r²SCAN run on WNi5Cu2 intermetallic (I4/mmm) finished: ρλ along the worst axis = 14.0 ×10⁻¹⁶ Ω m²